First-principles data

## amorphous SiO₂ surface bearing 4.1 OH groups per nm², reaction [C2F3O2]* + HfCl4 → Cl* + [C2F3O2]HfCl3 at a full inhibitor layer of CF3COOH (bound by CF3COOH + OH* → C2O2F3* + H2O; 3.4 per nm²), less one molecule per cell,, 1.45 nm² supercell, gas pressure 10 Pa
transition-state theory on rev-vdW-DF2//r2SCAN+rVV10 results
remark: not checked against measurements; one patch of a glass that a learned potential made; the slab has a lower form; with estimated vibrations
log10 of the net turnover frequency in s⁻¹ at 150 °C, neglecting competing reactions: -7.2
log10 of the net turnover frequency in s⁻¹ at 250 °C, neglecting competing reactions: -6.0
log10 of the net turnover frequency in s⁻¹ at 350 °C, neglecting competing reactions: -5.2

## amorphous In-Zn oxide (In:Zn = 1:1), O atom (bonded to 2 In and 2 Zn; 3.33 Å from the defect) at an O vacancy (charge 0; the missing O was bonded to 2 In and 1 Zn; nearest metals In at 1.7 Å, Zn at 1.7 Å, In at 1.8 Å, Zn at 3.4 Å and Zn at 3.5 Å)
HSE06 on r2SCAN geometries results
remark: such values missed their lab check; a learned potential made the glass; the sign means little, as η is near 1
¹⁷O quadrupole coupling constant (C_Q): -2.75 MHz

## low-density a-InGaZnO₄ (ρ = 5.24 g/cm³), O atom (bonded to 1 In and 2 Ga; 3.03 Å from the defect) at interstitial H (charge +1; as a hydroxyl; nearest metals Ga at 2.4 Å, Zn at 2.5 Å, Ga at 2.7 Å, Ga at 3.4 Å and Zn at 3.5 Å)
LAK on r2SCAN geometries results
remark: such values missed their lab check; a learned potential made the glass; the sign means little, as η is near 1
¹⁷O quadrupole coupling constant (C_Q): -3.25 MHz

## complexation reaction [B(OH)₃] + C₆H₈O₇ ⇌ [B(C₆H₆O₇)(OH)(H₂O)] + H₂O in aqueous medium, ligand, in any protonation state: citrate
ωB97M-V/SMD//B3LYP-D4 with no outer waters results
remark: not checked against measurements, and ωB97M-V/SMD's mean absolute error on binding constants is 8.1 log units
log10(K_eq) at T = 25 °C: -3.5
standard reaction free energy ΔG° at 25 °C: 19.8 kJ/mol

## c-silicon, Se_Si, net charge +1, 1 unpaired e⁻, 1E20 defects/cc, free-carrier scattering omitted
HSE06 (partly with r2SCAN force constants) + T-matrix and Boltzmann transport results
remark: the same calculation in r2SCAN missed its lab check on dopants that give free carriers; leaves out scattering by the defect's spin or reorientation; from a small supercell, whose images affect the defect strongly
κ_lat at 300 K with the defects modeled as pure mass disorder: 104 W/mK
κ_lat at 300 K with the defect modeled as a pure force-constant perturbation: 96.0 W/mK

## amorphous organosilicate dielectric (SiCOH) averaging 0.33 methyl groups per silicon atom (simulated as Si₃₀C₁₀O₅₅H₃₀), reaction Si-CH3 + HF → Si-F + CH4 of one molecule with one Si-CH3 bond, site-averaged over 3 representative bonds
PBE0-D3(BJ) on r2SCAN+rVV10 geometries results
remark: the same calculation in r2SCAN+rVV10 missed its lab check on reaction energies; the glass is a bond-switching model
reaction energy E_rxn (w.r.t. the isolated molecule and bare glass, by-product outgassed, negative if downhill): -1.36 eV

## gas-phase dissociative ionization e⁻ + InCl2(OEt) → InCl2 + OEt⁺ (rearranged) + 2 e⁻
CCSD(T)//ωB97X-D3(BJ) results
remark: not checked against measurements
E_th (thermochemical, 0 K): 9.35 eV

## electron-induced dipolar dissociation of gaseous AsO₂Br into O⁻ and AsOBr⁺
B2GP-PLYP-D3(BJ)//ωB97X-D3(BJ) results
remark: not checked against measurements
E_th (thermochemical, 0 K): 12.08 eV

## reaction Rh(EtCp)* → Rh* + (EtCp)* on Rh(111)
rev-vdW-DF2 results
remark: this method missed its lab check; DFT didn't follow the whole path
activation energy from the adsorbed reactant: 0.99 eV

## gaseous Si(SiH3)F3, name: trifluoro(silyl)silane
B2GP-PLYP-D3(BJ)//ωB97X-D3(BJ) results
ionization energy without geometry relaxation: 11.79 eV
adiabatic ionization potential: 10.47 eV

## monoclinic HfO₂(001) film on an amorphous SiO₂ substrate, Si atom (bonded to 4 O at 1.62 to 1.65 Å; 4.6 Å from the defect's centre; 0.6 Å into the amorphous SiO2 from the interface) at interstitial H (charge +1; 1.5 Å into the amorphous SiO2 from the interface) in a stack
HSE06 ΔSCF results
remark: atoms' shifts narrowly missed their lab check; one small model of the interface; the frozen core made Si's shifts 12% too large in test molecules
E_B − ⟨E_B⟩ for Si 2p (average taken inside the amorphous SiO₂ without the defect): -0.21 eV

## Si3≡Si• dangling bond near the SiO₂/Si(001) interface, 0.7 Å into the Si from interface 2, total charge +1, reaction: Si-H + H in a bond of the channel → bare Si + H2
DFT-r2SCAN results
remark: one path at one site in one model; the reactants have a lower arrangement; only H's modes are counted; the same calculation in HSE06 missed its lab check
ΔE_ZPE‡ (forward, H): -0.082 eV
ΔZPE of the forward barrier for D: -0.058 eV
zero-point correction to the reverse barrier with hydrogen: 0.003 eV
ZPVE correction to the reverse reaction barrier with D: 0.002 eV
zero-point energy correction to the reaction energy, with hydrogen: -0.084 eV
ZPE correction to ΔE_rxn with D in place of H: -0.060 eV

## reaction Ti(cyclo[CCHCHCHCH])(CH3)2(Cp)* → Ti(CH3)2(Cp)* + cyclo[CCHCHCHCH]* on Al-terminated Al3Ti(110)
RPBE//rev-vdW-DF2 results
remark: the barrier may be too low, as DFT didn't follow the whole path
activation energy from the adsorbed reactant: 1.07 eV

## wurtzite zinc oxide (P6₃mc), Va_O-N_O, charge 0, spin 1/2, about Cs symmetry, nucleus: N with 4 Zn at 1.87 to 1.96 Å, part of the defect, 4.55 Å from the atom with the most spin
PBEsol on HSE06 geometries results
remark: this charge is never the stable one
isotropic hyperfine parameter A_iso of ¹⁴N: 7.85 MHz
¹⁴N anisotropic hyperfine constant b (A∥ = a + 2b): 3.05 MHz
¹⁴N NQCC: 0.95 MHz
N↑ − N↓ in the atom's Voronoi cell: 0.068 electrons

## C-type yttrium oxide, Va_O, charge -1, spin 1/2, about C1 symmetry, nucleus: Y with 5 O at 2.28 to 2.30 Å, 4.0 Å from the atom with the most spin
DFT-HSE06 results
remark: hardly checked against measurements for such a metal; the orbital term is left out, and may be large; the isotropic part lacks core polarization
isotropic part of the ⁸⁹Y hyperfine tensor: -50.1 MHz
A_dip(⁸⁹Y) (A∥ = A_iso + 2A_dip): -2.53 MHz

## the reaction C2* → 2 C* on Hf/N-terminated HfN(100)
rev-vdW-DF2 results
remark: not checked against measurements; the program warned about an electronic state
reaction energy with each species adsorbed separately: 1.37 eV

## monoclinic zirconia (P2₁/c), Arᵢ, Δμ_i = 0 for all elements, relative to the elemental phases
rev-vdW-DF2 with HSE06 band edges results
remark: a lower state may be missing; not checked against measurements
defect formation energy E^f for a mid-gap Fermi level: 5.89 eV
energetically most favorable charge state, Fermi level halfway between VBM and CBM: 0.00 e

## purple plague (Fm-3m), bound Cl–vacancy pair, with the vacancy on the Au site,, Cl coordinated by 8 Al, vacancy formation energy included, Cl from HCl releasing H₂, removed Au referenced to elemental Au
RPBE on rescaled r2SCAN geometries results
remark: not checked against measurements
heat of solution without zero-point correction: 3.72 eV

## MgSiO₃ (amorphous), reaction Si-O + H2O → Si-OH + H-O of one molecule with one Si-O bond, at one 1.6 Å bond chosen for a low-energy saddle point, where the Si under attack has 4 O neighbours and the leaving O has 1 Si and 3 Mg, its other bonds lying at 116°, 118° and 139° to this one
PBE0-D3(BJ) on r2SCAN+rVV10 geometries results
remark: barely checked against measurements; a learned potential made the glass; other bonds change too; probably about 0.2 eV too low, to judge by coupled cluster on molecules; the search is unsure in glasses with a metal; the attacked bond doesn't fully break; counted from a lower form of the glass
E_TS (vs. free gas + empty glass): 0.06 eV

## the reaction Al(N(CH3)2)2(Cp)* → Al(N(CH3)2)(Cp)* + N(CH3)2* on Al/Rh-terminated RhAl(110)
harmonic transition-state theory on r2SCAN+rVV10//rev-vdW-DF2 results
remark: the same calculation in rev-vdW-DF2 missed its lab check on barriers
log₁₀ of the forward rate constant k_f (s⁻¹) at 200 °C: 3.2
log₁₀ of the forward rate constant k_f (s⁻¹) at 300 °C: 5.3
log₁₀ of the forward rate constant k_f (s⁻¹) at 400 °C: 6.7
log10 of the reverse rate constant in s⁻¹ at 300 °C, per site at unit coverages: 4.7
log10 γ at 300 °C, γ = reaction probability per gas-surface collision: 0.0

## aqueous Ge(OH)3-NHGe(OH)3, before any attack on the bond shown by the dash
B3LYP-D4/C-PCM results
internuclear distance of the scissile Ge–N bond to the leaving group: 1.818 Å

## bilayer of α-In2Se3-type Ga2Se3 (fourfold side down) on α-In2Se3-type Ga2Se3 (fourfold side up) in AcBbA BaAcB stacking, stacking sequence read from the bottom up, capital letters denote anions
optB86b-vdW results
remark: not checked against measurements
valence band edge E_v relative to the vacuum above the top surface: -6.137 eV
conduction band edge E_c relative to the vacuum level on the upper side: -5.390 eV

## LiAuSn (P6₃/mmc), r²SCAN geometry
PBEsol + Boltzmann transport with a constant relaxation time results
remark: the same calculation in r2SCAN missed its lab check on Hall coefficients for a constant mean free path
ordinary low-field Hall coefficient R_H for B ∥ a at 295 K (negative for electrons): 1.68 ×10⁻¹⁰ m³/C
ordinary weak-field Hall coefficient at 295 K with the field along the c axis (negative for electron-like carriers): 3.21 ×10⁻¹⁰ m³/C
orientation-averaged normal Hall coefficient at 295 K (low field, negative for n-type conduction): 2.19 ×10⁻¹⁰ m³/C

## the reaction Al(EtCp)Cl* → Al(EtCp)* + Cl* on Al-terminated RuAl(100)
harmonic transition-state theory on optB88-vdW//rev-vdW-DF2 results
remark: the same calculation in rev-vdW-DF2 missed its lab check on barriers; a lower minimum than the products' lies just after the saddle
log10 of the reverse rate constant in s⁻¹ at 300 °C, per site at unit coverages: 12.5

## a-AlOF, reaction Al* + F* + SiCl4(g) → AlCl* + SiFCl3(g) at a top Al atom (originally bonded to 4 F and 2 O), 1.39 nm² supercell with the surface rebuilt
r2SCAN+rVV10 results
remark: not checked against measurements; one site of one small amorphous model
ΔE_rxn for the ligand-uptake step: -0.31 eV

## amorphous Al₂O₃ surface bearing 7.2 OH groups per nm², reaction Mo(CO)6 → Mo(CO)5* + CO at a full inhibitor layer of aniline (bound by aniline + OH* → C6H6N* + H2O; 4.5 per nm²), less one molecule per cell,, 1.11 nm² supercell, gas pressure 10 Pa
transition-state theory on ωB97M-V//r2SCAN+rVV10 results
remark: not checked against measurements; no saddle was found; one patch of a glass that a learned potential made; the products lie above the transition state; the slab has a lower form; with estimated vibrations
log10 of the net turnover frequency in s⁻¹ at 150 °C, neglecting competing reactions: -21.2
log10 of the net turnover frequency in s⁻¹ at 250 °C, neglecting competing reactions: -17.2
log10 of the net turnover frequency in s⁻¹ at 350 °C, neglecting competing reactions: -14.4

## HZO (Pc), Cu_Hf, total magnetic moment 3 μB for q = +2 and 4 μB for q = +1, metastable configuration at q = +1
DD-r2SCAN results
remark: the same atoms are lower as another defect; one charge is never the lowest (negative U); the host also self-traps holes; such values missed their lab check
E_abs for hole photoemission to the valence band from q = +2 (vertical): 2.39 eV

## rutile SnO2 (P42/mnm), interstitial Mn, in the lowest form on its migration path
DFT-HSE06 results
remark: not checked against measurements
relaxation volume at charge +3, Fermi level at the top of the valence band: 10.7 Å³
relaxation volume of the defect with charge +3, electron chemical potential at the CBM: 37.2 Å³

## free-standing 2H-WS₂ monolayer with La at the W site
dielectric-dependent range-separated hybrid r2SCAN results
remark: such values missed their lab check
trap level E_t − E_v (0/+): 0.34 eV
trap depth E_c − E_t (0/+): 2.59 eV
ε(+1/0) − E_vac: -6.09 eV
trap level E_t − E_v (-/0): 1.39 eV
trap depth E_c − E_t (-/0): 1.54 eV
ε(0/-1) − E_vac: -5.05 eV

## HfCuSiAs (P4/nmm), r²SCAN geometry
HSE06 + Boltzmann transport with a constant mean free path results
remark: the same calculation in r2SCAN missed its lab check; a component's sign depends on the scattering that is assumed; so anisotropic that a polycrystal's value can lie far from the mean
ordinary low-field Hall coefficient R_H for B ∥ a at 295 K (negative for electrons): -10.4 ×10⁻¹⁰ m³/C
ordinary weak-field Hall coefficient at 295 K with the field along the c axis (negative for electron-like carriers): 0.174 ×10⁻¹⁰ m³/C
orientation-averaged normal Hall coefficient at 295 K (low field, negative for n-type conduction): -6.90 ×10⁻¹⁰ m³/C

## interstitial O in amorphous In-Ga-Zn oxide (In:Ga:Zn = 2:3:1), at a site where it rests at charge 0 as a peroxide ion, with O bonded to Ga at 1.97 Å, In at 2.33 Å, In at 2.58 Å, and O bonded to In at 2.29 Å, In at 2.43 Å, Fermi level at the conduction band minimum, against ½O2
DFT-HSE06 results
remark: a learned potential made the glass; not checked against measurements, and a related check on crystals missed; one site in one model
formation energy in charge state 0: 1.05 eV
formation energy in charge state -2: -1.47 eV

## Ba₃Pt₄Al₄ (Cmcm), crystal structure from r2SCAN, cell edges b, a, c in order of increasing length
r2SCAN with spin–orbit coupling results
ballistic conductance per unit area across the (001) plane: 0.211 ×10¹⁵ S/m²
ballistic conductance per unit area across the (100) plane: 0.220 ×10¹⁵ S/m²
ballistic conductance per unit area across the (010) plane: 0.164 ×10¹⁵ S/m²
ballistic conductance per unit area across the (110) plane: 0.202 ×10¹⁵ S/m²
ballistic conductance per unit area across the (101) plane: 0.222 ×10¹⁵ S/m²
ballistic conductance per unit area across the (011) plane: 0.190 ×10¹⁵ S/m²